Task: estimate the HSE06@PBE result for a nanosheet of SnBiSbTe<sub>4</sub> (under an in-plane biaxial strain of +1.5%) (remark: doubtful).
Answer: electron affinity χ 4.36 eV

Task: estimate the r2SCAN+D3(BJ) result for a nanosheet of BiSbSe<sub>3</sub> (uniaxially strained by -1% along a shortest lattice vector) (remark: doubtful).
Answer: electron affinity χ 4.95 eV

Task: estimate the GGA-PBEsol result for a nanosheet of AlB<sub>3</sub>N<sub>2</sub>P<sub>2</sub> (under an in-plane biaxial strain of +1.5%) (remark: doubtful).
Answer: electron affinity χ 3.74 eV

Q: What does GGA-PBEsol give for a nanosheet of tantalum molybdenum sulfide (Ta<sub>2</sub>MoS<sub>6</sub>)?
A: The electron affinity χ is 5.69 eV.

Q: What does GGA-PBE give for a nanosheet of Cd<sub>2</sub>ClBr<sub>3</sub>?
A: The electron affinity χ is 4.05 eV.

Task: estimate the PBEsol+D3(BJ) result for a nanosheet of tin sulfide (SnS<sub>2</sub>).
Answer: electron affinity χ 5.20 eV

Q: What does PW91 give for a nanosheet of InSb<sub>3</sub>Te<sub>6</sub> (remark: doubtful)?
A: The electron affinity χ is 4.80 eV.

Q: What does HSEsol give for a sheet of GeSb2S4 (remark: doubtful)?
A: The electron affinity χ is 5.02 eV.

Q: What does GGA-PBEsol give for a nanosheet of lead oxide (PbO) (uniaxially strained by +2% along a shortest lattice vector)?
A: The electron affinity χ is 2.04 eV.

Task: estimate the r²SCAN result for a sheet of CuTe2Cl (+1.2% biaxial strain in its plane).
Answer: electron affinity χ 4.14 eV

Task: estimate the r²SCAN result for a nanosheet of hafnium tin sulfide (HfSn<sub>3</sub>S<sub>8</sub>) (under an in-plane biaxial strain of +1%).
Answer: electron affinity χ 5.84 eV

Task: estimate the DFT-LDA result for a nanosheet of Sb<sub>2</sub>Te<sub>3</sub>.
Answer: electron affinity χ 4.45 eV

Q: What does GGA-PBEsol give for a sheet of Ge5SiP6 (+1.2% biaxial strain in its plane)?
A: The electron affinity χ is 4.15 eV.

Q: What does DFT-LDA give for a nanosheet of platinum selenide (PtSe<sub>2</sub>) (uniaxial ΔL/L<sub>0</sub> = +4% along the in-plane direction orthogonal to a shortest lattice vector)?
A: The electron affinity χ is 4.69 eV.

Task: estimate the HSE06@PBE result for a nanosheet of gallium selenide (GaSe) (constrained to the GaTe lattice).
Answer: electron affinity χ 4.39 eV

Q: What does r²SCAN give for a nanosheet of calcium tin oxide (CaSnO<sub>2</sub>)?
A: The electron affinity χ is 1.79 eV.